Calculated properties

Calculations on the (100) tetragonal BiIn surface in P4/nmm, #129 (film 4.9 angstroms in thickness) with DFT-PBEsol (remark: doubtful) yield a DOS near EF (about ±0.2 eV) of 0.239 states/eV per atom.

Calculations on the (001) monoclinic AlAg6 surface in C2/m, #12 (film 6.3 angstroms in thickness) with DFT (r2SCAN) yield a DOS near EF (about ±0.2 eV) of 0.284 states/eV per atom.

Calculations on the (100) monoclinic W3Zr3N4 surface in C2, #5 (film 15.7 angstroms in thickness) with DFT-PBEsol yield a DOS near EF (about ±0.2 eV) of 0.515 states/eV per atom.

Calculations on the (100) tetragonal CuZr8 surface in I4/mmm, #139 (film 14.2 angstroms in thickness) with DFT (r2SCAN) yield a DOS near EF (about ±0.2 eV) of 1.180 states/eV per atom.

With DFT-PBEsol, we obtain for the (100) monoclinic Cu9Ca2Sr surface in C2/m, #12 (film 12.6 angstroms in thickness) (remark: doubtful: the k-mesh, or the interpolation on it, may be too coarse) a DOS near EF (about ±0.2 eV) of 0.392 states/eV per atom.

With DFT-PBEsol, we obtain for trigonal NiPt2Ru3 in P3m1, #156 a DOS near EF (about ±0.2 eV) of 1.256 states/eV per atom, a Hill shear modulus of 113.2 GPa, an aggregate Young's modulus Y (VRH) of 301.6 GPa, a second-order elastic constant C11 of 482.2 GPa, a second-order elastic constant C12 of 218.0 GPa and a second-order elastic constant C13 of 204.3 GPa.

With TM, we obtain for a (10-10)-oriented slab of Nb2YB6 (film thickness ca. 14 Å, Miller–Bravais indices {11-20} in the hexagonal parent, Ta substitution at the outermost Nb positions) a DOS near EF (about ±0.2 eV) of 0.221 states/eV per atom.

With r2SCAN+D3(BJ), we obtain for the (11-20) surface of CaNbB4 in P6/mmm (4.6 Å film) (remark: doubtful) a DOS near EF (about ±0.2 eV) of 0.254 states/eV per atom.

Calculations on the (111) surface of Cs2TaI6 in Fm-3m (6.6 Å film) with DFT (r2SCAN) yield a DOS near EF (about ±0.2 eV) of 1.215 states/eV per atom.

Calculations on a (010)-oriented slab of PtIr2 (thickness: approx. 12 Å) with TM yield a DOS near EF (about ±0.2 eV) of 1.076 states/eV per atom.

Calculations on the (010) surface of Hf2ZrCoCu2Al3 in Amm2 (11.1 Å film) with DFT-PBEsol yield a DOS near EF (about ±0.2 eV) of 0.722 states/eV per atom.

Calculations on the (101) tetragonal La4Ba surface in I4/mmm, #139 (film 3.7 angstroms in thickness) with r2SCAN+SOC yield a DOS near EF (about ±0.2 eV) of 2.092 states/eV per atom.

Calculations on a (110)-oriented slab of GaN (roughly 8 Å in thickness, outermost Ga sites occupied by Al) with PBEsol+SOC yield a DOS near EF (about ±0.2 eV) of 0.056 states/eV per atom.

With DFT-PBEsol, we obtain for the (110) tetragonal Mo4W2Ta surface in I4mm, #107 (film 6.7 angstroms in thickness) a DOS near EF (about ±0.2 eV) of 1.028 states/eV per atom.

Calculations on the (101) tetragonal Ni2WTi3 surface in P4/mmm, #123 (film 11.7 angstroms in thickness) with SOGGA yield a DOS near EF (about ±0.2 eV) of 1.243 states/eV per atom.

Calculations on the (100) monoclinic Zn3Rh2Ca4 surface in C2/m, #12 (film 14.5 angstroms in thickness) with DFT (r2SCAN) (remark: doubtful) yield a DOS near EF (about ±0.2 eV) of 0.439 states/eV per atom.

With DFT-PBEsol, we obtain for the (010) orthorhombic InZr5 surface in Cmmm, #65 (film 13.6 angstroms in thickness) a DOS near EF (about ±0.2 eV) of 1.402 states/eV per atom.

With hybrid DFT (HSE06), we obtain for the (010) orthorhombic ZnZr2Si surface in Amm2, #38 (film 7.6 angstroms in thickness) a DOS near EF (about ±0.2 eV) of 0.505 states/eV per atom.

Calculations on the (0001) rhombohedral Pd6Y2B surface in R-3m, #166 (film 9.3 angstroms in thickness) with DFT-PBEsol yield a DOS near EF (about ±0.2 eV) of 0.395 states/eV per atom.

Calculations on orthorhombic Ni2La2Ca in Cmmm, #65 with DFT-PBEsol yield a DOS near EF (about ±0.2 eV) of 0.897 states/eV per atom.

Calculations on the (100) monoclinic AlPt5 surface in C2/m, #12 (film 22.9 angstroms in thickness) with DFT (r2SCAN) yield a DOS near EF (about ±0.2 eV) of 0.772 states/eV per atom.

With DFT (r2SCAN), we obtain for hexagonal InNi2CoSb in P-6m2, #187 a DOS near EF (about ±0.2 eV) of 0.855 states/eV per atom.

Calculations on the (110) cubic AlCuNiTi surface in F-43m, #216 (film 8.3 angstroms in thickness) with DFT-PBEsol yield a DOS near EF (about ±0.2 eV) of 0.707 states/eV per atom.

Calculations on the (010) monoclinic Ca8Sr4Ba surface in C2/m, #12 (film 8.5 angstroms in thickness) with DFT-PBEsol yield a DOS near EF (about ±0.2 eV) of 1.232 states/eV per atom.